At the HSE06 level, CdY₂P₂Br₂ (No. 160) shows a calculated smallest direct gap of 1.253 eV.

At the B3LYP level, InScSiGeO₇ (No. 1) shows a calculated smallest direct gap of 5.139 eV.

At the PBEsol level, GaAlN2 (P3m1) (+4.5% shear strain between [0001] and [1-100]) shows a calculated smallest direct gap of 2.541 eV.

According to PBE0, TiF2Cl2 (Cmmm) (-1% biaxial strain in the (010) plane) has a calculated smallest direct gap of 3.338 eV.

At the PBE0@PBE level, ordered GaSe₀.₇₅S₀.₂₅ (No. 156) shows a calculated smallest direct gap of 2.575 eV.

At the MS2 level, Hf₂BiKO₆ (No. 38) ((001) biaxial strain, ε = +2.4%) shows a calculated smallest direct gap of 3.765 eV.

According to PBE, a nanosheet of tungsten diselenide has a calculated smallest direct gap of 1.552 eV.

Measurements on unstrained LiGaO2 (orthorhombic, Pna21) find a band gap of 5.6 eV. At the GW (G₀W₀@PBEsol) level, lithium gallate (No. 123) (+1.6% strain along the [001] axis, no transverse cell relaxation) shows a calculated smallest direct gap of 3.198 eV.

According to HSE06, Sb₂Se₂Te (No. 166) ((0001) biaxial strain, ε = -2%) has a calculated smallest direct gap of 0.435 eV.

According to PBEsol+U, ordered SnHf₀.₅Ti₀.₅O₃ (No. 107) has a calculated smallest direct gap of 2.338 eV.

According to GW (G₀W₀@PBE), niningerite (magnesium sulfide) (shear strain of +1.8% between the [001] and [110] directions) has a calculated smallest direct gap of 4.899 eV.

According to HSE06@PBE, half-Heusler LiMgP (F-43m) has a calculated smallest direct gap of 3.350 eV.